Calculated properties

Ni solute at the Al Σ5(210)[001] STGB (fcc), interstitial, 2.8 solute atoms per nm² / r2SCAN + Landauer transport (remark: this method missed its lab check on pure metals' clean boundaries; may not be converged) / specific resistance added to the clean boundary's 0.040 fΩ m² / specific resistance 0.476 fΩ m² / mean electron reflection probability 40.2 % / Landauer conductance per area 0.8443 ×10¹⁵ S/m²
P at the fcc Cu Σ13(320)[001] STGB, substituting for Cu, 1.45 solute atoms per nm² / PBEsol + Landauer transport (remark: the same calculation in r2SCAN missed its lab check on pure metals' clean boundaries; may not be converged) / specific resistance added to the clean boundary's 0.159 fΩ m² / specific resistance 0.274 fΩ m² / mean electron reflection probability 24.2 % / Landauer conductance per area 0.8837 ×10¹⁵ S/m²